DFT results

Within transition-state theory on r²SCAN+rVV10, the reaction O-H* + Hf(NMe2)4 → O-Hf(NMe2)3* + HNMe2 (Hf(NMe2)4 = tetrakis(dimethylamido)hafnium) at a full inhibitor layer of trimethoxy(phenyl)silane (bound by SiPh(OMe)3 + H* → SiC8H11O2* + CH4O; 2.1 per nm²) on amorphous SiO2 with 4.1 OH per nm² (1.45 nm² cell, gas at 10 Pa) (remark: not checked against measurements; one patch of a glass that a learned potential made; the slab has a lower form; the top may be a constrained point on the way into the layer; with estimated vibrations) is found to have a log10 of the net rate per site in s⁻¹, ignoring competing reactions (150 °C) of -3.8, a log10 of the net rate per site in s⁻¹, ignoring competing reactions (250 °C) of -4.4 and a log10 of the net rate per site in s⁻¹, ignoring competing reactions (350 °C) of -4.8.